At the SevenNet-l3i5+D3(BJ) (machine-learned potential) level, a neutral Te-on-Bi antisite (next to 1 Se and 5 Te) in BiSbSeTe2 (P1) (30-atom cell, from the pure elements) shows a defect formation energy of 0.63 eV. At the PET-MAD-S 1.6 (machine-learned potential) level, neutral interstitial sulfur ($\mathrm{S_{i}}$) in ordered MgS$_{0.5}$Se$_{0.375}$Te$_{0.125}$ (No. 156) (supercell size: 48 atoms, reference: pure elements) shows a defect formation energy of 0.98 eV. At the LDA level, a neutral boron vacancy ($\mathrm{V_{B}}$) (site 2 of 2) in ordered Ga$_{0.5}$Al$_{1.5}$BN$_{3}$ (No. 8) (supercell size: 36 atoms, reference: pure elements) (remark: doubtful: it includes the strain energy of another functional's geometry) shows a defect formation energy of 7.50 eV. According to GGA-PBE, a neutral hydrogen interstitial defect ($\mathrm{H_{i}}$) in Ta$_{2}$ZrC$_{3}$ (No. 164) (supercell size: 24 atoms, reference: pure elements) (remark: doubtful: it includes the strain energy of another functional's geometry) has a defect formation energy of 1.64 eV.